An In atom (with a share of the trapped electrons; neighbours O at 2.13, 2.15, 2.19 and 2.33 Å; nearest metal Ga at 2.73 Å; 4.96 Å from the defect) at an O vacancy holding one H (charge -1; as H on metal; the missing O was bonded to 3 Ga; nearest metals Ga at 1.9 Å, Ga at 2.4 Å, Ga at 2.5 Å, Ga at 2.7 Å and Zn at 3.4 Å) in amorphous InGaZnO4 quenched at 3 K/ps was studied in HSE06 ΔSCF on r2SCAN geometries (remark: not checked against measurements; a learned potential made the glass; it may ionize in a larger cell; metals trap two of the electrons, and in HSE06 such forms are almost never as stable as charge +1; without the cell's charged background, about 0.2 eV higher per unit of positive charge), where its In 3d core-level shift (CLS) from the mean In binding energy in the pristine film equals -0.38 eV.
The ligand transfer F* + Zn(CH3)2 → CH3* + ZnF(CH3), which hands CH3 to a top Si atom (originally bonded to 3 O and 1 F) on α-cristobalite SiO2(101) at a surface fluorine density of 4.9 nm⁻² (1.63 nm² supercell) was studied in transition-state theory on r2SCAN+rVV10 (remark: this method missed its lab check on barriers), where its log10 of the rate per empty site in s⁻¹ for gas-phase reactant at 1 Torr crossing the barrier at 150 °C equals -10.3, its log10 of the rate per empty site in s⁻¹ for gas-phase reactant at 1 Torr crossing the barrier at 250 °C equals -8.1, its log10 of the rate per empty site in s⁻¹ for gas-phase reactant at 1 Torr crossing the barrier at 350 °C equals -6.6, its log10 k_ads→TS (s⁻¹) at 150 °C, adsorbed state as reactant equals -3.3, its log10 k_ads→TS (s⁻¹) at 250 °C, adsorbed state as reactant equals -0.5 and its log10 k_ads→TS (s⁻¹) at 350 °C, adsorbed state as reactant equals 1.5.